Computed values

At the r²SCAN level, a (001)-oriented Ti5AlGeSi8 surface (Amm2) (remark: on the Si side of (001), next to Si and Ti) shows a barrier to splitting adsorbed N2 in r2SCAN of 1.62 eV, a barrier to splitting gaseous N2 in r2SCAN of 1.21 eV, an energy of N2's fragments side by side in r2SCAN of -2.42 eV and a transition-state energy for splitting N2 in r2SCAN of 1.160 eV.